First-principles data

Within PBEsol on r2SCAN+rVV10 geometries, an unsupported (001) nanosheet comprising 6 cationic layers of m-ZrO$_2$ (P21/c) (2×1 surface cell, unpassivated surfaces, 2 Sm_Zr and 1 V_O per 54 Å² supercell, dopants in the central layers of the slab) (remark: not checked against measurements; the doped film is only metastable; includes a rearrangement of a face) is found to have an E$_{sol}$(Sm), bixbyite Sm$_2$O$_3$ consumed, monoclinic ZrO$_2$ released of 0.325 eV per Sm and a magnitude of the doping-induced change in the vacuum-level step of 0.52 eV.
a free-standing (110) film of 6 cation layers cut from rutile (P42/mnm) TiO2 (2×1 cell, bare, doped with 2 Sm for Ti and 1 O vacancy per 38 Å² cell, dopants in the middle layers) was studied in r2SCAN+rVV10 (remark: not checked against measurements), where its solution energy (taking up bixbyite Sm2O3 and giving off rutile TiO2) equals 0.769 eV per Sm and its magnitude of the doping-induced change in the vacuum-level step equals 0.45 eV.